DFT results

compound & symmetry & functional & result \\
\hline
PbTe & Cmcm & r²SCAN+rVV10 & C$_{44}$ 12.2 GPa; C$_{55}$ 57.4 GPa; C$_{66}$ -0.2 GPa \\
Th$_{2}$CrN$_{3}$ & Immm, orthorhombic & DFT (r2SCAN) & C$_{11}$ 305 GPa; C$_{12}$ 95.7 GPa; C$_{13}$ 124 GPa; C$_{22}$ 405 GPa; C$_{23}$ 127 GPa; C$_{33}$ 401 GPa \\
Ti$_{2}$AlO$_{5}$ & Cmcm, orthorhombic & r²SCAN+U & C$_{11}$ 382 GPa; C$_{12}$ 168 GPa; C$_{13}$ 128 GPa; C$_{22}$ 343 GPa; C$_{23}$ 117 GPa; C$_{33}$ 285 GPa \\
RuLa$_{3}$Ba & Pmmm, orthorhombic & DFT (r2SCAN) & C$_{11}$ 45.1 GPa; C$_{12}$ 19.1 GPa; C$_{13}$ 9.4 GPa; C$_{22}$ 51.4 GPa; C$_{23}$ 10.3 GPa; C$_{33}$ 25.4 GPa \\
Pd$_{2}$Ni$_{2}$Ti$_{3}$Sb$_{4}$ & Pm, monoclinic & DFT (r2SCAN) & C$_{44}$ 44.8 GPa; C$_{55}$ 45.7 GPa; C$_{66}$ 50.9 GPa; C$_{15}$ -2.0 GPa; C$_{25}$ -4.5 GPa; C$_{35}$ -2.5 GPa \\
InHf$_{2}$ & I4/mmm, tetragonal & DFT (r2SCAN) & C$_{11}$ 131 GPa; C$_{12}$ 116 GPa; C$_{13}$ 104 GPa; C$_{33}$ 126 GPa; C$_{44}$ 110 GPa; C$_{66}$ 74.8 GPa \\
CuPd$_{2}$ & I4/mmm, tetragonal & DFT (r2SCAN) & C$_{11}$ 270 GPa; C$_{12}$ 112 GPa; C$_{13}$ 160 GPa; C$_{33}$ 202 GPa; C$_{44}$ 88.9 GPa; C$_{66}$ 32.4 GPa \\
C4H9Br2NO2Pb2 & P-1 & r²SCAN+rVV10 & C$_{44}$ 9.9 GPa; C$_{55}$ 5.4 GPa; C$_{66}$ 5.7 GPa; C$_{14}$ -0.9 GPa; C$_{15}$ -4.8 GPa; C$_{16}$ 1.7 GPa \\
AuSbTe & C2/c, monoclinic & r²SCAN+rVV10 & C$_{46}$ -0.5 GPa \\
Y$_{4}$As$_{3}$S & I4/mmm, tetragonal & DFT (r2SCAN) & C$_{11}$ 204 GPa; C$_{12}$ 26.9 GPa; C$_{13}$ 27.1 GPa; C$_{33}$ 204 GPa; C$_{44}$ 46.1 GPa; C$_{66}$ 46.1 GPa \\
AgLaBaTe$_{3}$ & Cmcm, orthorhombic & r²SCAN+rVV10 & C$_{11}$ 74.2 GPa; C$_{12}$ 28.7 GPa; C$_{13}$ 18.1 GPa; C$_{22}$ 51.4 GPa; C$_{23}$ 24.0 GPa; C$_{33}$ 66.4 GPa \\
Au$_{3}$Sr$_{2}$P & Fmmm, orthorhombic & DFT (r2SCAN) & C$_{44}$ 21.1 GPa; C$_{55}$ 24.1 GPa; C$_{66}$ 23.9 GPa \\
SnCaSe$_{2}$ & P4/nmm, tetragonal & r²SCAN+rVV10 & C$_{11}$ 92.3 GPa; C$_{12}$ 46.6 GPa; C$_{13}$ 13.9 GPa; C$_{33}$ 127 GPa; C$_{44}$ 18.2 GPa; C$_{66}$ 57.3 GPa \\
C$_{32}$H$_{22}$Cd$_{2}$N$_{6}$O$_{14}$ & P-1, triclinic & r²SCAN+rVV10 & C$_{11}$ 32.9 GPa; C$_{12}$ 14.3 GPa; C$_{13}$ 10.2 GPa; C$_{22}$ 46.5 GPa; C$_{23}$ 11.0 GPa; C$_{33}$ 22.9 GPa \\
ThAgRbS$_{3}$ & Cmcm, orthorhombic & r²SCAN+rVV10 & C$_{44}$ 11.7 GPa; C$_{55}$ 27.2 GPa; C$_{66}$ 18.5 GPa \\
TiPbO$_{3}$ & P2$_{1}$/m, monoclinic & DFT (r2SCAN) & C$_{11}$ 117 GPa; C$_{12}$ 52.2 GPa; C$_{13}$ 21.9 GPa; C$_{22}$ 156 GPa; C$_{23}$ 39.6 GPa; C$_{33}$ 65.0 GPa \\
Rh$_{3}$RuSc$_{4}$ & Pmmm, orthorhombic & DFT (r2SCAN) & C$_{44}$ 89.1 GPa; C$_{55}$ 57.9 GPa; C$_{66}$ 58.1 GPa \\
bradaczekite (NaCu$_{4}$As$_{3}$O$_{12}$) & - & DFT (r2SCAN) & C$_{44}$ 20.1 GPa; C$_{55}$ 41.1 GPa; C$_{66}$ 51.8 GPa; C$_{15}$ 40.0 GPa; C$_{25}$ 18.0 GPa; C$_{35}$ 17.3 GPa \\
GaInZnTe$_{2}$Se$_{2}$ & P1, triclinic & r²SCAN+rVV10 & C$_{11}$ 52.4 GPa; C$_{12}$ 24.9 GPa; C$_{13}$ 31.6 GPa; C$_{22}$ 53.3 GPa; C$_{23}$ 30.6 GPa; C$_{33}$ 56.2 GPa \\
NiYSi & Pnma, orthorhombic & DFT (r2SCAN) & C$_{11}$ 189 GPa; C$_{12}$ 58.4 GPa; C$_{13}$ 79.0 GPa; C$_{22}$ 229 GPa; C$_{23}$ 97.6 GPa; C$_{33}$ 164 GPa \\
Ag$_{6}$Y$_{2}$Ca & P6/mmm, hexagonal & DFT (r2SCAN) & C$_{11}$ 115 GPa; C$_{12}$ 88.6 GPa; C$_{13}$ 38.7 GPa; C$_{33}$ 70.6 GPa; C$_{44}$ 19.1 GPa \\
Sc6SnP2S3 & C2/m & DFT (r2SCAN) & C$_{46}$ -12.4 GPa \\
Ge(TeO3)2 & P21/c & DFT (r2SCAN) & C$_{44}$ 40.5 GPa; C$_{55}$ 35.4 GPa; C$_{66}$ 22.8 GPa; C$_{15}$ 7.5 GPa; C$_{25}$ 2.6 GPa; C$_{35}$ 7.8 GPa \\
PdNb$_{2}$S$_{6}$ & C2/m, monoclinic & r²SCAN+rVV10 & C$_{46}$ -2.8 GPa \\